Calculated properties

compound, symmetry, system, theory, remark, result
PtCu15, P-6m2, -, SevenNet-l3i5 (machine-learned potential), -, shear modulus (Hill average) 43.26 GPa; Young's modulus (Hill average) 118.9 GPa; elastic constant C11 217.5 GPa; elastic constant C12 144.0 GPa; elastic constant C13 111.7 GPa; elastic constant C33 250.3 GPa
Ge4Si7C, P3m1, -, DFT (PBEsol), -, shear modulus (Hill average) 54.67 GPa; Young's modulus (Hill average) 136.4 GPa; elastic constant C11 157.1 GPa; elastic constant C12 58.59 GPa; elastic constant C13 43.65 GPa; elastic constant C33 205.8 GPa
W4Se5O3, Cm, -, PET-MAD-S 1.6+D3(BJ) (machine-learned potential), -, shear modulus (Hill average) 30.74 GPa; Young's modulus (Hill average) 76.75 GPa; Poisson's ratio (Hill average) 0.248
NaVN2, Fd-3m, -, PET-MAD-S 1.6 (machine-learned potential), -, shear modulus (Hill average) 15.08 GPa; Young's modulus (Hill average) 43.26 GPa; elastic constant C11 115.4 GPa; elastic constant C12 107.7 GPa; elastic constant C44 33.94 GPa; Poisson's ratio (Hill average) 0.435
PdZnIn4, P4/mmm, -, PET-OMat-S (machine-learned potential), -, shear modulus (Hill average) 19.18 GPa; Young's modulus (Hill average) 50.56 GPa; elastic constant C11 73.44 GPa; elastic constant C12 35.72 GPa; elastic constant C13 33.86 GPa; elastic constant C33 64.68 GPa
VCuZn2, P4/mmm, -, PET-OMat-S (machine-learned potential), not the ground state, shear modulus (Hill average) 49.09 GPa; Young's modulus (Hill average) 128.7 GPa; elastic constant C11 153.7 GPa; elastic constant C12 96.10 GPa; elastic constant C13 97.31 GPa; elastic constant C33 135.0 GPa
Zr2Ti2Si3GeTe4, Pm, -, PET-MAD-S 1.6 (machine-learned potential), doubtful: it relaxed to a cell whose proportions differ from the given one's by over 8%, shear modulus (Hill average) 30.15 GPa; Young's modulus (Hill average) 71.52 GPa; highest zone-centre vibration of the computed cell 345.2 cm⁻¹; energy relative to the Fmm2 order 4.078 meV/atom; Poisson's ratio (Hill average) 0.186; longitudinal speed of sound in a polycrystal 3.629 km/s
In4AlP3Sb2, Imm2, in the In4AlAs3Sb2 lattice, MACE-MPA-0 (machine-learned potential), -, shear modulus (Hill average) 23.04 GPa; Young's modulus (Hill average) 58.29 GPa; Poisson's ratio (Hill average) 0.265; longitudinal speed of sound in a polycrystal 4.030 km/s; transverse speed of sound in a polycrystal 2.278 km/s; elastic Debye temperature 240.7 K
Cd2LuSbO6, C2/m, -, MACE-MPA-0 (machine-learned potential), -, shear modulus (Hill average) 65.13 GPa; Young's modulus (Hill average) 170.2 GPa; Poisson's ratio (Hill average) 0.307; longitudinal speed of sound in a polycrystal 5.449 km/s; transverse speed of sound in a polycrystal 2.878 km/s; elastic Debye temperature 406.9 K
FePt3Pd12, P4/mmm, -, MACE-MPA-0 (machine-learned potential), -, shear modulus (Hill average) 61.50 GPa; Young's modulus (Hill average) 165.2 GPa; elastic constant C11 220.4 GPa; elastic constant C12 155.1 GPa; elastic constant C13 152.2 GPa; elastic constant C33 223.7 GPa
ordered Mg1.5Cd0.5Ag, P4/mmm, -, SevenNet-0 (machine-learned potential), doubtful: it relaxed to a cell whose proportions differ from the given one's by over 8%, shear modulus (Hill average) 9.60 GPa; Young's modulus (Hill average) 27.10 GPa; elastic constant C11 55.20 GPa; elastic constant C12 51.53 GPa; elastic constant C13 48.92 GPa; elastic constant C33 54.89 GPa
Hf2Sn2S5Se3, P3m1, -, PET-OMat-S+D3(BJ) (machine-learned potential), -, shear modulus (Hill average) 23.36 GPa; Young's modulus (Hill average) 58.71 GPa; elastic constant C11 127.4 GPa; elastic constant C12 36.04 GPa; elastic constant C13 14.68 GPa; elastic constant C33 40.03 GPa
Mg4Ti4FeRu3Ni4, P-43m, -, PET-OMat-S (machine-learned potential), -, shear modulus (Hill average) 66.61 GPa; Young's modulus (Hill average) 172.4 GPa; elastic constant C11 214.8 GPa; elastic constant C12 102.2 GPa; elastic constant C44 74.51 GPa; Poisson's ratio (Hill average) 0.294
Fe6BGe2, P-62m, -, MACE-MPA-0 (machine-learned potential), -, shear modulus (Hill average) 67.95 GPa; Young's modulus (Hill average) 178.1 GPa; elastic constant C11 224.6 GPa; elastic constant C12 113.8 GPa; elastic constant C13 128.1 GPa; elastic constant C33 221.2 GPa
Ni2Ag3, I4/mmm, -, SevenNet-l3i5 (machine-learned potential), -, shear modulus (Hill average) 29.32 GPa; Young's modulus (Hill average) 81.08 GPa; Poisson's ratio (Hill average) 0.382; longitudinal speed of sound in a polycrystal 4.001 km/s; transverse speed of sound in a polycrystal 1.746 km/s; elastic Debye temperature 236.8 K
Cd4HgZnS6, P3m1, -, PET-OMAD-S (machine-learned potential), -, shear modulus (Hill average) 17.25 GPa; Young's modulus (Hill average) 47.29 GPa; elastic constant C11 82.49 GPa; elastic constant C12 50.73 GPa; elastic constant C13 45.51 GPa; elastic constant C33 102.6 GPa